- BaCaCuS3 (C2/m): HSE calculated band gap 0.33 eV
- GaIrO4 (I41md): HSE calculated band gap 0.98 eV
- Hf2SeS2 (Immm): HSE calculated band gap 0.00 eV
- MgSbO2Cl (P21/m): r²SCAN+rVV10 calculated band gap 3.64 eV
- Rb3TlRu2O8 (P-3m1): HSE calculated band gap 2.43 eV
- CaCu2SiS4 (I-42m): HSE calculated band gap 3.04 eV
- CoGa2Se4 (P-3m1): HSE calculated band gap 0.00 eV
- Ca3CrN4 (Pmn21): HSE calculated band gap 2.82 eV
- HgUO4 (Cmmm): HSE calculated band gap 3.42 eV
- SrNiGeSi2 (I4mm): r²SCAN calculated band gap 0.00 eV
- Pu3Pd4 (R-3): r²SCAN calculated band gap 0.00 eV
- TiRhZnIn (F-43m): HSE calculated band gap 0.00 eV
- Cs3Na2NpS6 (C2/m): HSE calculated band gap 1.75 eV
- K2Li2SeS (P4mm): HSE calculated band gap 3.80 eV
- NiFeSe4 (C2/m): HSE calculated band gap 0.00 eV
- Cs2N2S (C2/c): r²SCAN+rVV10 calculated band gap 1.35 eV